Simulation summary

| Compound | System | Theory | Remark | E_form (ref. Ru(s), CH4(g), H2O(g), HF(g), H2(g)) [eV] |
|---|---|---|---|---|
| Ru(CF3C(O)CC(CF3)O)(hfac)(CO)2 adsorbed on Ru(0001) | hfac: hexafluoroacetylacetonate | rev-vdW-DF2 | this method missed its lab check | 19.35 |